Calculations on the gas-phase insertion reaction of SiCl2 with ScCl3 giving Sc(SiCl3)Cl2 with ωB97X-D3(BJ) yield a Sc-Cl distance (broken bond, in the product) of 4.17 Å, a Sc-Cl Mayer bond order (broken bond, in the product) of 0.03, a Sc-Si distance (new bond in the product) of 2.62 Å, a Sc-Si Mayer bond order (new bond in the product) of 0.70, a Si-Cl distance (new bond in the product) of 2.04 Å and a Si-Cl Mayer bond order (new bond in the product) of 1.24.

Calculations on CHCHCH adsorbed on Ni/Si-terminated NiSi(111) with rev-vdW-DF2 yield a net Bader charge on the adsorbate of -1.87 e, a work function change on adsorption (one adsorbate per 1.16 nm²) of -0.33 eV and a highest harmonic wavenumber of the adsorbate of 3056 cm-1.

With ωB97M-V/SMD//B3LYP-D4, we obtain for the aqueous Si(OH)3-OSi(OH)3 + H3PO4 reaction (Si–O cleavage, SiO2 cluster model) (3 additional explicit H₂O, etchant at 1 mol L⁻¹, associative reaction path) (remark: this method missed its lab check) an electronic energy of the product complex relative to the separated reactants of -56.0 kJ/mol.

With DFT-PBEsol, we obtain for a perovskite cell of 4 SrTiO3 units with 1 of its titanium atoms replaced by hafnium (film orientation: (001), in-plane lattice: clamped to SrRuO3, space group: P1, axes: pseudocubic with a ≤ b) (remark: not checked against measurements; functionals give different space groups; for one orientation of the dopants; omits the quantum motion that keeps real SrTiO3 non-polar; includes local shifts around the defects) a mean polar displacement of Ti along a of 0.011 Å, a mean polar displacement of Ti along b of 0.010 Å and a mean polar displacement of Ti along c of 0.091 Å.

Calculations on atomic H adsorbed on a free sheet of graphene (θ = 0.77 nm⁻²) with r2SCAN+rVV10 yield a deformation energy of the surface of 1.04 eV, an interaction energy of the deformed adsorbate and surface of -1.90 eV, a nonlocal dispersion term of the adsorption energy of -0.02 eV, a zero-point energy change on adsorption of 0.30 eV and a highest harmonic wavenumber of the adsorbate of 2628 cm-1.

With DFT-r2SCAN, we obtain for Se_O in monoclinic ZrO2 (4e site, 3 Zr + 1 O neighbors, mean distance 2.21 Å) a distance from the Se atom to its nearest neighbour, O (charge +6) of 1.75 Å, a displacement of the Se atom from the lattice site (charge +6) of 1.86 Å, a distance from the Se atom to its nearest neighbour, O (charge +4) of 1.81 Å, a displacement of the Se atom from the lattice site (charge +4) of 1.87 Å, a distance from the Se atom to its nearest neighbour, Zr (charge 0) of 2.47 Å and a displacement of the Se atom from the lattice site (charge 0) of 0.88 Å.

With r2SCAN+rVV10, we obtain for a top Zn atom (originally bonded to 3 O) carrying 1 OiPr (the surface has 1 H on its O atoms) on bare wurtzite ZnO(10-10) (1.34 nm² cell) a Bader charge of the Zn atom of 1.31 e, a total Bader charge of the ligands of -0.64 e, an outward displacement of the Zn atom of 0.42 Å, a length of the Zn atom's shortest bond to the surface of 1.91 Å and a number of the Zn atom's remaining bonds to the surface of 3.

Calculations on Ge–Ge bond oxidation by H2O2 in water (Ge(GeH3)(SiH3)(OH)-GeH3 cluster model of SiGe) (multistep oxidation in 1 M etchant with 3 extra explicit solvent waters) with ωB97M-V/C-PCM//B3LYP-D4 (remark: this method missed its lab check; the change with temperature is unreliable; ωB97M-V's barriers for Ge and SiGe are far above those from measured etch rates) yield a log10 of the Eyring rate per bond in s⁻¹ (80 °C, 1 mol/L of etchant) of -11.8.